Within rSCAN, a sheet of Re2Se3Te (remark: doubtful: it includes the strain energy of another functional's geometry) is found to have an energy of formation of -0.2 eV/atom.